Within r2SCAN+rVV10, NiTeF2 in P2/c is found to have a shortest Ni–F bond length of 2.01 angstrom and a minimum Te–Te interatomic distance of 2.83 angstrom.